Computed values

According to HSE06 on r²SCAN+rVV10 geometries, a freestanding ZrO$_2$ membrane with ($\bar{1}$11) faces and 3 cation layers, derived from the monoclinic P21/c polymorph (H$_2$O coverage of 4 per 44 Å² on each side) (remark: not checked against measurements; some molecules are loosely bound and turn easily; sensitive to the arrangement of H) has a magnitude of the vacuum potential step across the slab of 0.92 eV and a shift in bulk-based ionization potential from the bare-slab value (averaged over both surfaces) of -1.04 eV.
At the r²SCAN ΔSCF level, a missing hafnium atom neighboring hydrogen at an interstitial site in monoclinic HfO$_2$ (charge -1, atom: O with 1 O at 1.48 Å and 2 Hf at 2.14 to 2.15 Å, 2.1 Å from the defect) (remark: such values missed their lab check) shows a ΔE$_B$(O 1s) relative to the same site in the perfect lattice of 1.93 eV, an O 1s binding energy minus its site-averaged value in the defect-free lattice of 1.68 eV, an initial-state term of ΔE$_B$(O 1s) (defective minus perfect crystal, same site) of 1.84 eV and a final-state relaxation contribution to the O 1s BE shift from the perfect-lattice value at the same site of 0.09 eV.
At the r²SCAN-D4//ωB97X-D3(BJ) level, gaseous WCl(OH) (name: chloro(hydroxo)tungsten) (remark: not checked against measurements; a ground state's spin is unsure) shows an IP_vert of 7.12 eV, an adiabatic ionisation energy of 7.06 eV, an EA_v of 0.71 eV and an AEA of 1.26 eV.
According to scalar-relativistic ωB97M-V, the isolated neutral Be–N diatomic system (lowest electronic state found, relative to the separated-atom limit) (remark: not checked against measurements) has an E$_{int}$ at R = 1.2 Å of 0.006 eV and an E$_{int}$ at R = 1.3 Å of -0.851 eV.
At the r²SCAN+rVV10 level, In/Ta co-substituted Pca2₁ ZrO$_2$ (In on 12.5% of cation sites, Ta on 12.5% of cation sites) (no applied stress, one quasirandom Zr$_{24}$In$_4$Ta$_4$O$_{64}$ supercell, single-domain homogeneous reversal by way of the T phase (P4_2/nmc)) (remark: this method missed its lab check; real films switch at far lower fields) shows an intrinsic E$_c$ from the steepest slope of the path (forward) of 8.0 MV/cm and an intrinsic E$_c$ from the steepest slope of the path (backward) of 14.0 MV/cm.
According to r²SCAN+rVV10, the reaction Si-O + HF → Si-F + H-O of one molecule with one Si-O bond in amorphous SiO2 of low density (at one 1.62 Å bond picked as typical, with the attacked Si bonded to 4 O, and the leaving O to 2 Si at an angle of 129° to the bond) (remark: this method missed its lab check on reaction energies; the glass is a bond-switching model) has an energy of reaction from the separated gas molecule and glass, negative when energetically favored of 0.21 eV.
At the ωB97M-V//r²SCAN+rVV10 level, SiH2(NMe2)2 adsorbed on Si(100)-(2×1), with one H on each dimer atom (coverage 0.85 per nm², intact) (remark: not checked against measurements) shows a ΔE$_{ads}$ (negative means binding) of -0.65 eV.
According to CCSD(T) with measured sublimation enthalpies, the reaction MoCp(CO)2(NO)(g) + 5/2 CH3OH(g) → Mo(s) + CpH(g) + 9/2 HCHO(g) + NO(g) has a ΔH$_r$ at 298 K of 4.65 eV.
According to r²SCAN+SOC + Boltzmann transport with a constant mean free path, LiSnS2 (R-3m) (r2SCAN structure) (remark: the same calculation in r2SCAN missed its lab check; the lattice has imaginary phonons at 295 K in one or more functionals; the mean Hall coefficient's sign depends on the scattering that is assumed) has a 295 K ordinary Hall coeff. (low field, B along a, − for electrons, + for holes) of 1.59 ×10⁻¹⁰ m³/C, a low-field ordinary Hall coeff. (295 K, B ∥ c, n-type negative) of -3.11 ×10⁻¹⁰ m³/C and a direction-averaged ordinary low-field Hall coefficient R$_H$ at 295 K (negative for electrons) of 0.021 ×10⁻¹⁰ m³/C.
At the r²SCAN+rVV10 level, a surface O atom (bonded to Ga, and to Si of the adsorbate; 0.4 Å below the adsorbate-free surface's top heavy atom; one of 2 alike) beside the adsorbed product of the step O-H* + O-SiHCl2* → (O)2SiHCl* + HCl (earlier: SiHCl3 binds at O-H and loses Cl as HCl) on amorphous InGaZnO$_4$ surface at a coverage of 6.9 OH per nm² (adsorption density 0.86 nm⁻²) (remark: one small patch, and a learned potential made the glass; the surface is metastable, as it has a lower form; the product may have lower forms) shows an O-Ga bond distance of 1.83 Å and an O(surface)-Si(adsorbate) bond distance of 1.61 Å.
According to HISS, trivalent Si center back-bonded to two Si atoms and one O atom near the Si(001)/Al$_2$O$_3$ interface (0.6 Å into the Si from interface 1, the upper (001) face of Si against Al2O3, total charge 0, reaction: Si• + HCl → Si-Cl + H) (remark: one path at one site in one model; the released atom ends up bonded, not free; the products have a lower arrangement; not checked against measurements) has an energy of reaction (final minus initial state) of -0.82 eV.
According to TASK, V_O + 2 Cl near the amorphous SiO$_2$/amorphous InGaZnO$_4$ interface, model 2 (z = 1.2 Å into amorphous InGaZnO$_4$, with z = 0 at interface 1) (remark: one site in one model; a metastable level in HSE06; includes a wider rearrangement of the stack; the same calculation in HSE06 missed its lab check) has a +2/+1 CTL referenced to the VBM of amorphous InGaZnO$_4$ of 1.11 eV.
At the scalar-relativistic r²SCAN level, the isolated neutral F–Ga diatomic system (lowest-lying state found, unrestricted orbitals) shows a number of spin-up minus spin-down electrons with the atoms 0.45 Å apart of 0.00, a number of spin-up minus spin-down electrons with the atoms 0.5 Å apart of 0.00, a number of spin-up minus spin-down electrons with the atoms 0.6 Å apart of 2, a number of spin-up minus spin-down electrons with the atoms 0.7 Å apart of 2, a number of spin-up minus spin-down electrons with the atoms 0.8 Å apart of 2 and a number of spin-up minus spin-down electrons with the atoms 0.9 Å apart of 0.00.
At the PBE0-D3(BJ)/SMD//B3LYP-D4 level, the aqueous cleavage of the B-O bond of [B(OH)F2-OSiH3]⁻ (a cluster model of borosilicate glass) by H3PO4 (3 further explicit waters, etchant at 1 mol/L, an alternative to the lowest path found, direct path with no adduct) (remark: this method missed its lab check) shows an effective activation Gibbs energy at 25 °C (maximum rise above the lowest preceding minimum, reactants included) of 79.1 kJ/mol.
According to B3LYP-D4/C-PCM, the third saddle point along the reaction coordinate for Sc–O cleavage by HF$_2$⁻ in water (Sc$_2$O$_3$ modeled as a Sc(OH)F(H$_2$O)-OSc(OH)$_2$(H$_2$O) cluster) (3 further explicit waters, etchant at 1 mol/L, a path on which the metal first binds the new group; at this point: Sc-O breaks) has a Sc(central)–O(leaving) bond length of 3.080 Å and an absolute value of the imaginary frequency of 93 cm⁻¹.
At the HSE06 hybrid DFT level, interstitial W in HfZrO4 (Cmmm) shows a shortest W–O bond length, q = 0 of 2.13 Å, a shortest W–O bond length, q = -2 of 2.11 Å and a shortest W–O bond length, q = -4 of 2.13 Å.
At the optB88-vdW//rev-vdW-DF2 level, the step in which adsorbed CH$_3$C(N)NCHO and adsorbed O react to give adsorbed CH$_3$C(N)NCO and adsorbed OH on Cu(111) (remark: the same calculation in rev-vdW-DF2 missed its lab check) shows an E$_a$ relative to separately adsorbed reactants of 1.40 eV.
At the HSE06 on r²SCAN geometries level, an O atom (bonded to 1 In, 1 Ga and 2 Zn; 3.26 Å from the defect) at an O vacancy (charge 0; the missing O was bonded to 2 In and 2 Zn; nearest metals Zn at 1.6 Å, In at 1.9 Å, In at 2.2 Å, Zn at 2.4 Å and In at 3.5 Å) in amorphous 2:1:1 indium-gallium-zinc oxide (remark: such values missed their lab check; a learned potential made the glass) shows a ¹⁷O C_Q of -1.49 MHz.
According to PBE0-D3(BJ)//ωB97X-D3(BJ), the gas-phase proton-transfer reaction SiH$_2$Cl$_2$ + CH$_3$CH(CH$_3$)OH → SiHCl$_2$OCH(CH$_3$)$_2$ + H$_2$ (remark: the same calculation in ωB97M-V missed its lab check on activation energies) has a ΔH‡ (298 K, singlet path, vs. separated reactants) of 93.8 kJ/mol.
At the r2SCAN meta-GGA level, diffusion of the Co self-interstitial along the coincidence interface of B20 CoSi(001) with N-terminated TiN(111) (matched at 6:15 surface cells, rotated by 0°, TiN strained by 1.5% and -2.4%) (remark: this method missed its lab check; an idealized interface; the host has moments that may be an artifact; not relaxed in its magnetic state; the interface was relaxed in a higher electronic state) shows a defect formation energy at the boundary minus that of the same defect in bulk CoSi of -4.55 eV.
According to r²SCAN-D4//ωB97X-D3(BJ), gaseous SiBr(OMe)3 (name: bromotrimethoxysilane) (remark: not checked against measurements) has an IP_vert of 9.65 eV and an adiabatic ionisation energy of 9.46 eV.
According to DFT (PBEsol), the coincidence interface of Si-terminated CoSi2(111) with Ta-terminated WC-type TaN(0001) (matched at 7:12 surface cells, rotated by 10.9°, TaN strained by -2.2% and -2.2%) (remark: not checked against measurements; an idealized interface) has a W$_{sep}$ for cleavage within the CoSi$_2$, interfacial CoSi$_2$ layer left on the interface of 3.07 J/m2.
According to r²SCAN+rVV10//rev-vdW-DF2, the AlH$_2$(acac) fragment on mixed-terminated (Al/Sc) Al$_3$Sc(111) (acac: acetylacetonate) (remark: the same calculation in rev-vdW-DF2 missed its lab check on binding energies) has a harmonic Gibbs free energy of adsorption at 10 Pa and 200 °C of -0.40 eV, a harmonic Gibbs free energy of adsorption at 10 Pa and 300 °C of -0.08 eV and a harmonic Gibbs free energy of adsorption at 10 Pa and 400 °C of 0.23 eV.
At the HSE06-D3(BJ)//r²SCAN+rVV10 level, the reaction Zn* + F* + Zn(C2H5)2(g) → Zn(C2H5)* + ZnF(C2H5)(g) at a top Zn atom (originally bonded to 5 F) on ZnF$_2$ (110) surface (simulation cell with a 1.65 nm² cross-section parallel to the surface) (remark: not checked against measurements; a state may be metastable) shows an energy change on ligand uptake of 0.87 eV.